Computed values

Q: What does HSE06-D3(BJ) on r²SCAN+rVV10 geometries give for free-standing pristine hexagonal bilayer SiO2 (in a periodic sheet of 84 atoms)?
A: The computed gap between the filled and empty levels at Γ is 7.34 eV.

Task: estimate the r²SCAN+rVV10 result for a free-standing porous h-BN monolayer (one six-atom ring missing, 6 edge atoms capped with one H each) interacting with a single H<sub>2</sub>O molecule (at the saddle point for passage through the sheet).
Answer: computed gap between the filled and empty levels at Γ (in a periodic sheet of 72 atoms) 4.73 eV

Task: estimate the r²SCAN+rVV10 result for one Xe atom on free-standing pristine hexagonal bilayer SiO2 (in its physisorption well).
Answer: computed gap between the filled and empty levels at Γ (in a periodic sheet of 84 atoms) 6.10 eV

Q: What does HSE06-D3(BJ) on r²SCAN+rVV10 geometries give for one He atom on free-standing monolayer h-BN with a triangular nine-atom hole (six B and three N) whose 9 rim atoms each carry one H (noncovalently adsorbed)?
A: The computed gap between the filled and empty levels at Γ (in a periodic sheet of 96 atoms) is 5.25 eV.

Q: What does r²SCAN+rVV10 give for one H2O molecule on free-standing pristine monolayer 1H-MoS2 (noncovalently adsorbed)?
A: The computed gap between the filled and empty levels at Γ (in a periodic sheet of 81 atoms) is 1.78 eV.

Q: What does r²SCAN+rVV10 give for Ne/1H-MoS<sub>2</sub> (one Ne atom, pristine free-standing monolayer) (noncovalently adsorbed)?
A: The computed gap between the filled and empty levels at Γ (in a periodic sheet of 81 atoms) is 1.78 eV.